Calculations on a neutral aluminum vacancy (V_{Al}) in hexagonal Mg7Al (No. 187) (48-atom cell, Al-rich) with PET-OMat-S (machine-learned potential) yield a formation energy of 0.79 eV.

With r2SCAN, we obtain for a neutral Au vacancy in K3AuGe4 (Pmmn) (32-atom cell, from the pure elements) (remark: doubtful) a formation energy of 1.37 eV.

Calculations on a neutral zirconium antisite on the titanium site (Zr_{Ti}) in rhombohedral ordered Zr0.5Ti0.5N (No. 166) (28-atom cell, from the pure elements) with PBE yield a formation energy of 0.06 eV.

Calculations on a neutral Al vacancy (4-fold site) in PtCuAl4 (R-3m) (24-atom cell, from the pure elements) with r2SCAN (remark: doubtful: a label or description may not fit the structure that was computed) yield a formation energy of 2.17 eV.

Calculations on a neutral arsenic antisite on the tantalum site (As_{Ta}) in orthorhombic TaAsO5 (No. 62) (28-atom cell, from the pure elements) with SevenNet-0 (machine-learned potential) yield a formation energy of 8.16 eV.

Calculations on a neutral potassium vacancy (V_{K}) in C15 KBi2 (24-atom cell, Bi-rich) with PBEsol (remark: doubtful: the k-mesh, or the interpolation on it, may be too coarse) yield a formation energy of 0.68 eV.

Calculations on a neutral tantalum vacancy (Vac_{Ta}) in trigonal Ta2VC3 (No. 164) (24-atom cell, from the pure elements) with PET-MAD-S 1.6 (machine-learned potential) yield a formation energy of 4.37 eV.

With r2SCAN, we obtain for a neutral silicon vacancy (V_{Si}) in cubic NiSi2 (No. 225) (24-atom cell, Si-rich) a formation energy of 0.59 eV.

With MACE-MPA-0+D3(BJ) (machine-learned potential), we obtain for a neutral sulfur vacancy (V_{S}) (site 3 of 4) in orthorhombic ordered W0.75Mo0.25S2 (No. 25) (24-atom cell, from the pure elements) a formation energy of 3.33 eV.

With PBE, we obtain for a neutral boron interstitial (B_{i}) in rhombohedral Rh5PtB6 (No. 155) (24-atom cell, from the pure elements) (remark: doubtful: it includes the strain energy of another functional's geometry) a formation energy of 3.45 eV.

With MACE-MPA-0 (machine-learned potential), we obtain for a neutral cobalt vacancy (V_{Co}) in tetragonal Fe3Co2Ni (No. 123) (24-atom cell, from the pure elements) a formation energy of 1.76 eV.

With r²SCAN+D3(BJ), we obtain for a neutral tungsten vacancy (V_{W}) (site 2 of 2) in monoclinic ordered W0.75Mo0.25Si2 (No. 10) (24-atom cell, from the pure elements) a formation energy of 3.65 eV.